La6YS8 (Fm-3m) by r2SCAN+rVV10 => volume per atom 26.4 Å^3/atom